First-principles data

rock-salt LaSe in Fm-3m was studied in DFT (r2SCAN), where its electronic DOS in a window of about ±0.4 eV centered on the Fermi energy equals 0.551 states/eV per atom and its highest Γ-point phonon frequency of the simulation cell equals 180.2 cm⁻¹. Neutral Pt on the Ga site (site 1 of 3) in Ga4PtIr3Sr2 in P-4m2 (supercell size: 30 atoms) was studied in r2SCAN+D3(BJ), where its electronic DOS in a window of about ±0.4 eV centered on the Fermi energy equals 0.374 states/eV per atom. A neutral Mg vacancy in MgSr3P in Pm-3m (supercell size: 40 atoms) was studied in DFT (r2SCAN), where its electronic DOS in a window of about ±0.4 eV centered on the Fermi energy equals 0.812 states/eV per atom. Within DFT (PBEsol), In2ZnSc in P4/mmm is found to have an electronic DOS in a window of about ±0.4 eV centered on the Fermi energy of 0.389 states/eV per atom. An In dopant on an Al site in Al3Rh2Hf3 in P-62m (1/9 substitution) was studied in DFT (PBEsol), where its electronic DOS in a window of about ±0.4 eV centered on the Fermi energy equals 0.503 states/eV per atom. Within r2SCAN+rVV10, a Cd dopant on a Mg site in Y2MgN in P63/mmc (1/8 substitution) is found to have an electronic DOS in a window of about ±0.4 eV centered on the Fermi energy of 0.813 states/eV per atom. PdPt6Ca3B2 in C2/m was studied in MS-B86bl, where its electronic DOS in a window of about ±0.4 eV centered on the Fermi energy equals 0.260 states/eV per atom. Within DFT (r2SCAN), RuPt4Cu2Al in P4/mmm is found to have an electronic DOS in a window of about ±0.4 eV centered on the Fermi energy of 0.864 states/eV per atom. sudovikovite (PtSe2) was studied in r2SCAN+D3(BJ), where its electronic DOS in a window of about ±0.4 eV centered on the Fermi energy equals 0.211 states/eV per atom. Within HSE12s, a Hg dopant on an In site (9-fold site) in In3PtLa in I4mm (1/15 substitution) is found to have an electronic DOS in a window of about ±0.4 eV centered on the Fermi energy of 0.410 states/eV per atom. In2Y6O in Fm-3m was studied in MN15-L, where its electronic DOS in a window of about ±0.4 eV centered on the Fermi energy equals 0.871 states/eV per atom. Y4SbAsSe2 in P2/m was studied in hybrid DFT (HSE06), where its electronic DOS in a window of about ±0.4 eV centered on the Fermi energy equals 0.293 states/eV per atom. Ti6C5F in C2/m was studied in BEEF-vdW, where its electronic DOS in a window of about ±0.4 eV centered on the Fermi energy equals 0.331 states/eV per atom. Within DFT (PBEsol), Au substituting for Pt in Pt2Ni3 in R-3m (25% Au) is found to have an electronic DOS in a window of about ±0.4 eV centered on the Fermi energy of 1.409 states/eV per atom, an electron spin polarization in an energy window around EF of -56.39 %, a total spin moment ms of the cell of 4.902 μB and a maximum local spin moment of 0.782 μB. A neutral H interstitial in AlZn8Pt6 in R-3 (supercell size: 30 atoms) was studied in DFT (r2SCAN), where its electronic DOS in a window of about ±0.4 eV centered on the Fermi energy equals 0.350 states/eV per atom. Ni substituting for Mo in Mo2GaC MAX phase in P63/mmc (1 in 16) was studied in DFT (r2SCAN), where its electronic DOS in a window of about ±0.4 eV centered on the Fermi energy equals 0.512 states/eV per atom. A neutral O interstitial in Y6ZrO12 in R-3 (38-atom cell) was studied in DFT (PBEsol), where its electronic DOS in a window of about ±0.4 eV centered on the Fermi energy equals 0.661 states/eV per atom. A Mn dopant on a Ti site in Au2Ti in I4/mmm (1/9 substitution) was studied in BLYP, where its electronic DOS in a window of about ±0.4 eV centered on the Fermi energy equals 0.670 states/eV per atom, its electron spin polarization in an energy window around EF equals 21.73 %, its total spin moment ms of the cell equals 6.977 μB and its maximum local spin moment equals 4.028 μB. Within rev-vdW-DF2, Nb5Si3 in Fmmm is found to have an electronic DOS in a window of about ±0.4 eV centered on the Fermi energy of 0.433 states/eV per atom. Within r2SCAN+rVV10, WPd4Au in Pmmm is found to have an electronic DOS in a window of about ±0.4 eV centered on the Fermi energy of 0.541 states/eV per atom. Within HSE12s, Ca2Zn7In in C222 is found to have an electronic DOS in a window of about ±0.4 eV centered on the Fermi energy of 0.371 states/eV per atom. Within DFT (PBEsol), a W dopant on a Ta site (site 1 of 2) in Ta3ZrC4 in C2/m (8.33% W-doped) is found to have an electronic DOS in a window of about ±0.4 eV centered on the Fermi energy of 0.306 states/eV per atom. Within hybrid DFT (HSE06), LaNbPO in P4/nmm is found to have an electronic DOS in a window of about ±0.4 eV centered on the Fermi energy of 0.309 states/eV per atom. Within mBEEF, RhV8 in I4/mmm is found to have an electronic DOS in a window of about ±0.4 eV centered on the Fermi energy of 1.157 states/eV per atom.